At the GGA-PBEsol level, ordered Sn₀.₅Ge₀.₅ (P6₃mc) (+2.4% uniaxial strain parallel to [0001]) shows a calculated band-gap energy of 0.00 eV.